clean W(110), reaction [C4H9S]* + WCl5 → Cl* + [C4H9S]WCl4 at a full inhibitor layer of butanethiol (bound by BuSH → C4H9S* + ½ H2; 6.1 per nm²), 1.48 nm² supercell, gas pressure 10 Pa by transition-state theory on r2SCAN+rVV10 (remark: not checked against measurements; a higher saddle may lie on the way; an inhibitor lifts off the surface, over an unknown barrier; from a constrained structure, not a true saddle; includes a rearrangement of the surface; the adsorbed precursor is ionized, so this holds only at about one per cell; the top may be a constrained point on the way into the layer; with estimated vibrations) → Arrhenius activation energy of the reaction from the adsorbed state (400 °C) 2.57 eV, log10 of the prefactor of the reaction from the adsorbed state in s⁻¹ (400 °C) 12.6, log10 of the rate constant of the reaction from the adsorbed state in s⁻¹ (400 °C) -6.6
a-SiO2 with a surface OH coverage of 4.1 per nm², reaction [C10H22Si]H* + RuO4 → [C10H22Si]ORuO2(OH)* at a full inhibitor layer of (dimethylamino)dimethyl(octyl)silane (bound by SiMe2(nOct)(NMe2) + H* → SiC10H23* + C2H7N; 2.8 per nm²), 1.45 nm² supercell, gas pressure 10 Pa by transition-state theory on r2SCAN+rVV10 (remark: not checked against measurements; one patch of a glass that a learned potential made; the reference layer relaxed to a lower form; the slab has a lower form; with estimated vibrations) → Arrhenius activation energy of the reaction from the adsorbed state (250 °C) 0.97 eV, log10 of the prefactor of the reaction from the adsorbed state in s⁻¹ (250 °C) 12.4, log10 of the rate constant of the reaction from the adsorbed state in s⁻¹ (250 °C) 3.0, log10 of the reverse rate constant in s⁻¹ (250 °C) -2.9, log10 of the reaction probability per collision (250 °C) -7.2
bare amorphous HfO2, reaction Mo(CO)6 → Mo(CO)5* + CO, 1.19 nm² cell, gas at 10 Pa by transition-state theory on rev-vdW-DF2//r2SCAN+rVV10 (remark: this method missed its lab check on sticking probabilities; one patch of a glass that a learned potential made) → Arrhenius activation energy of the reaction from the adsorbed state (250 °C) 0.92 eV, log10 of the rate constant of the reaction from the adsorbed state in s⁻¹ (250 °C) 3.8, log10 of the reverse rate constant in s⁻¹ (250 °C) 6.8, log10 of the reaction probability per collision (250 °C) -6.7
clean Ru(0001), reaction Ru(tmm)(CO)3 → Ru(tmm)(CO)2* + CO* (Ru(tmm)(CO)3 = tricarbonyl(trimethylenemethane)ruthenium) at a full inhibitor layer of acetone (bound by acetone → C3H5O* + ½ H2; 4.4 per nm²), 1.57 nm² supercell, gas pressure 10 Pa by transition-state theory on optB88-vdW//r2SCAN+rVV10 (remark: not checked against measurements; from a constrained structure, not a true saddle; the inhibitors move aside, over an unknown barrier; the top may be a constrained point on the way into the layer; with estimated vibrations) → Arrhenius activation energy of the reaction from the adsorbed state (250 °C) 0.42 eV, log10 of the rate constant of the reaction from the adsorbed state in s⁻¹ (250 °C) 8.8, log10 of the reverse rate constant in s⁻¹ (250 °C) -3.0, log10 of the reaction probability per collision (250 °C) -1.7
bare TiN(100), reaction Cu(dmap)2 → Cu(dmap)* + dmap* (Cu(dmap)2 = bis(1-dimethylamino-2-propoxo)copper) at a full inhibitor layer of aniline (bound by aniline → C6H6N* + ½ H2; 4.5 per nm²), 1.78 nm² cell, gas at 10 Pa by transition-state theory on optB88-vdW//r2SCAN+rVV10 (remark: not checked against measurements; a surface atom is drawn up, over an unknown barrier; from a constrained structure, not a true saddle; its electronic state is in doubt; with estimated vibrations) → Arrhenius activation energy of the reaction from the adsorbed state (250 °C) 4.65 eV, log10 of the rate constant of the reaction from the adsorbed state in s⁻¹ (250 °C) -32.4
bare Cu(111), reaction [C3H4F3S]* + HfCl4 → Cl* + [C3H4F3S]HfCl3 at a full inhibitor layer of CF3C2H4SH (bound by CF3C2H4SH → C3H4SF3* + ½ H2; 6.1 per nm²), 1.48 nm² cell, gas at 10 Pa by transition-state theory on r2SCAN+rVV10 (remark: not checked against measurements; a higher saddle may lie on the way; a surface atom is drawn up, over an unknown barrier; an inhibitor lifts off the surface, over an unknown barrier; from a constrained structure, not a true saddle; the products lie above the transition state; with estimated vibrations) → Arrhenius activation energy of the reaction from the adsorbed state (250 °C) 2.74 eV, log10 of the prefactor of the reaction from the adsorbed state in s⁻¹ (250 °C) 12.7, log10 of the rate constant of the reaction from the adsorbed state in s⁻¹ (250 °C) -13.7, log10 of the reaction probability per collision (250 °C) -28.2